Simulation summary

## AuTeI (space group P21/c, #14)
optB86b-vdW results
magnetic moment: 0.00 μB per atom

## LiAlO2 (space group P4/nmm)
r2SCAN+rVV10 results
magnetic moment: 0.00 μB per atom

## ScReC2 (space group R3m, #160)
r2SCAN results
magnetic moment: 0.00 μB per atom

## Cs3Tl(TeO3)2 (space group Cm, #8)
HSE06 results
magnetic moment: 0.00 μB per atom

## PbZrS3 (space group Pnma)
r2SCAN+rVV10 results
magnetic moment: 0.00 μB per atom

## InAlSe3 (space group R3m, #160)
r2SCAN results
magnetic moment: 0.00 μB per atom

## SrAu2Hg (space group Fm-3m, #225)
r2SCAN results
magnetic moment: 0.00 μB per atom

## Ta2Te (space group P4/nmm)
r2SCAN+D4 results
magnetic moment: 0.00 μB per atom

## LiSnN (space group P63mc, #186)
optB86b-vdW results
magnetic moment: 0.00 μB per atom

## Hf2W3NiSi3 (space group Amm2)
r2SCAN results
magnetic moment: 0.00 μB per atom

## Li12In4AsP7 (space group C2, #5)
r2SCAN results
magnetic moment: 0.00 μB per atom

## Li2Zn2GeTe5 (space group C2, #5)
r2SCAN results
magnetic moment: 0.00 μB per atom

## RbAgBi3 (space group I4mm)
r2SCAN results
magnetic moment: 0.00 μB per atom

## SrTiN2 (space group P4/nmm, #129)
r2SCAN results
magnetic moment: 0.00 μB per atom

## Ca3Ga2Si3O12 garnet
r2SCAN results
magnetic moment: 0.00 μB per atom

## niobium indium carbide MAX phase (space group P63/mmc, #194)
r2SCAN results
magnetic moment: 0.00 μB per atom

## TaTe4 (tantalum tetratelluride) (space group P4/ncc, #130)
r2SCAN+rVV10 results
magnetic moment: 0.00 μB per atom

## ZrTi6Nb (space group R3m)
r2SCAN results
magnetic moment: 0.00 μB per atom

## Ti5Te4 (space group I4/m)
r2SCAN+rVV10 results
magnetic moment: 0.00 μB per atom

## La2ZnGe6 (space group Amm2, #38)
r2SCAN results
magnetic moment: 0.00 μB per atom

## As4Te3S3 (space group P-1, #2)
r2SCAN+rVV10 results
magnetic moment: 0.00 μB per atom

## cubic sodium tantalate
rev-vdW-DF2 results
magnetic moment: 0.00 μB per atom

## Ti17O24S10 (space group C2, #5)
r2SCAN results
magnetic moment: 0.00 μB per atom

## LuAg2In (space group Fm-3m, #225)
r2SCAN results
magnetic moment: 0.00 μB per atom

## Sr2Pt4As3 (space group I-4m2, #119)
r2SCAN results
magnetic moment: 0.00 μB per atom

## Fe3GaC (space group R-3m, #166)
r2SCAN results
magnetic moment: 0.00 μB per atom

## CaN2 (calcium diazenide) (space group Pa-3, #205)
r2SCAN results
magnetic moment: 0.00 μB per atom

## Na2PtF6 (sodium hexafluoroplatinate) (space group P321, #150)
r2SCAN results
magnetic moment: 0.00 μB per atom

## K4MgMoN4 (space group I222, #23)
PBEsol results
magnetic moment: 0.00 μB per atom

## LiYAsH (space group P-6m2)
r2SCAN results
magnetic moment: 0.00 μB per atom

## Th3Pt2AuAl3 (space group P-62m, #189)
r2SCAN results
magnetic moment: 0.00 μB per atom

## Ta2TcMn (space group Fm-3m, #225)
r2SCAN results
magnetic moment: 0.00 μB per atom